First-principles data

Calculations on ZrHfBa4O8 (No. 65) with ωB97X (remark: doubtful: it includes the strain energy of another functional's geometry) yield an E_mix (ref. Ba2ZrO4 and Ba2HfO4, both I4/mmm) of -0.056 meV per atom.